First-principles data

| Crystal | Symmetry | Functional | E_mix (ref. LiLuTe₂ and AgLuTe₂, both P3̄m1) [meV per atom] |
|---|---|---|---|
| LiAg₃Lu₄Te₈ | P3̄m1 | DFT (PBEsol) | 2.112 |